Task: estimate the ωB97M-V//r2SCAN+rVV10 with a CCSD(T) cluster correction result for the etch step (*O)2SiF(OH) + HF(g) + NH3(g) → (*O)2SiF2 + H2O(g) + NH3(g) (HF replacing OH, with NH3 as the proton's relay) on a-SiO2 with 4.1 OH/nm² (1.45 nm² cell, Si site starting with one 1.59 Å bond to F and 1.59, 1.61 and 1.63 Å bonds to O) (remark: r2SCAN+rVV10 missed its lab check on barriers; a higher saddle may lie on the way; a lower path may exist; one patch of a glass that a learned potential made; one site of one small amorphous model; the products lie above the transition state; the reference surface relaxed to a lower form; the saddle covers only a later part of the step; the surface is metastable, as it has a lower form).
Answer: energy barrier from the adsorbed state 0.57 eV, E_TS − E_separated reactants -0.81 eV and overall energy barrier, desorption included (largest energy rise from any state to any later state) 1.10 eV

Task: estimate the hybrid DFT (HSE06) result for a H interstitial neighboring La replacing Hf in monoclinic HfO2 (lowest-energy structure taken separately for each charge) (remark: not checked against measurements).
Answer: (+1/0) donor level above the valence band 0.51 eV, pressure coefficient of ε(+1/0) − E_V 1 meV/GPa and d(E_C − E_T)/dp, +1/0 level -1 meV/GPa